CCSD(T)//ωB97X-D3(BJ) run on gas-phase DEA channel SnH3(OH) + e⁻ → SnH3 + OH⁻ (remark: not checked against measurements) finished: 0 K thermochemical threshold energy = 2.11 eV
B2GP-PLYP-D3(BJ)//ωB97X-D3(BJ) run on the gas-phase dissociative ionization e⁻ + PH3 → PH2 + H⁺ + 2 e⁻ (remark: not checked against measurements) finished: 0 K thermochemical threshold energy = 16.96 eV
PBE0-D3(BJ)//ωB97X-D3(BJ) run on gas-phase ion-pair formation e⁻ + Si(NiPr2) → Si⁻ + NiPr2⁺ (rearranged) + e⁻ (remark: not checked against measurements) finished: 0 K thermochemical threshold energy = 7.54 eV
ωB97M-V//ωB97X-D3(BJ) run on gas-phase dissociative ionization e⁻ + NiCl2(thf) → NiCl(thf)⁺ + Cl + 2 e⁻, thf: tetrahydrofuran (remark: not checked against measurements) finished: 0 K thermochemical threshold energy = 10.80 eV
ωB97M-V//ωB97X-D3(BJ) run on TeO2⁺ formation from gas-phase TeO2F (e⁻ + TeO2F → TeO2⁺ + F + 2e⁻) (remark: not checked against measurements) finished: 0 K thermochemical threshold energy = 13.29 eV
CCSD(T)//ωB97X-D3(BJ) run on gas-phase ion-pair formation e⁻ + nBuSH → CH3CH2CH2CHSH⁺ + H⁻ + e⁻, parent molecule: 1-butanethiol (remark: not checked against measurements) finished: 0 K thermochemical threshold energy = 9.98 eV
B2GP-PLYP-D3(BJ)//ωB97X-D3(BJ) run on gas-phase dissociative electron attachment e⁻ + ZnMe(nBu) → ZnMe⁻ + nBu (remark: not checked against measurements) finished: 0 K thermochemical threshold energy = 2.11 eV
ωB97M-V//ωB97X-D3(BJ) run on the gas-phase dissociative ionization e⁻ + SiMe3(NHSiMe3) → SiMe3⁺ + NHSiMe3 + 2 e⁻ (remark: not checked against measurements) finished: 0 K thermochemical threshold energy = 11.08 eV
ωB97M-V//ωB97X-D3(BJ) run on gas-phase dissociative electron attachment e⁻ + PhCOOH → Ph⁻ + HOCO, parent molecule: benzoic acid (remark: not checked against measurements) finished: 0 K thermochemical threshold energy = 3.55 eV
r2SCAN-D4//ωB97X-D3(BJ) run on gas-phase dissociative ionization e⁻ + Mg(vinyl)2 → Mg(vinyl) + C2H3⁺ + 2 e⁻ (remark: not checked against measurements) finished: 0 K thermochemical threshold energy = 11.52 eV
CCSD(T)//ωB97X-D3(BJ) run on reaction TiF(NH2)(g) + e⁻ → Ti(NH2)⁻(g) + F(g) (remark: not checked against measurements) finished: 0 K thermochemical threshold energy = 5.78 eV
B2GP-PLYP-D3(BJ)//ωB97X-D3(BJ) run on gas-phase dissociative ionization e⁻ + Ta(O)H(OiPr)2 → TaH(OiPr)2⁺ + O + 2 e⁻ (remark: not checked against measurements) finished: 0 K thermochemical threshold energy = 14.38 eV